Simulation summary

At the optB86b-vdW on r²SCAN geometries level, dissolved Si in HfN [Fm-3m] (rich limits set by the pure elements or spontaneous vacancies, ignoring other compounds) (remark: the same calculation in r2SCAN missed its lab check) shows an activation energy for Hf-vacancy-mediated diffusion at equilibrium under Hf-rich conditions, referenced to the most stable site of 7.45 eV, an activation energy for N-vacancy-mediated diffusion at equilibrium under Hf-rich conditions, referenced to the most stable site of 3.32 eV, an activation energy for Hf-vacancy-mediated diffusion at equilibrium under N-rich conditions, referenced to the most stable site of 3.92 eV and an activation energy for N-vacancy-mediated diffusion at equilibrium under N-rich conditions, referenced to the most stable site of 6.43 eV.